First-principles data

Within PET-OMat-S (machine-learned potential), VRe (No. 11) is found to have a ΔE (vs. Imma phase) of 49.99 meV per atom.